Task: estimate the HSE06 result for MgPb$_4$Te$_4$Se [C2/m].
Answer: volume 31.8 Å³/atom

Task: estimate the PBEsol result for Ag$_2$ScInS$_4$ [I-4].
Answer: longitudinal speed of sound in a polycrystal 4.229 km/s, transverse speed of sound in a polycrystal 1.608 km/s and elastic Debye temperature 189.6 K

Q: What does PBEsol give for CoNiIr$_4$ [P4/mmm] (remark: without LO-TO splitting)?
A: The top optical phonon is 261 cm-1.

Task: estimate the HSE06 result for CsRb3Pt2H4 [Amm2].
Answer: energy of formation -0.34 eV/atom

Q: What does optB88-vdW give for VSi3C4 [Cm]?
A: The density of states within about 0.2 eV of the Fermi level is 0.313 states/eV per atom, the spin polarisation near the Fermi level is 74.85 % and the largest spin moment on one atom is 0.855 μB.

Q: What does WC give for TiNi$_5$Sb [P4/mmm]?
A: The volume is 13.2 Å³/atom.

Q: What does WC give for HfRu$_2$P$_2$ [I4/mmm]?
A: The volume is 14.5 Å³/atom.

Task: estimate the HSE06 result for Li3SbSeS3 [Cm].
Answer: energy of formation -0.93 eV/atom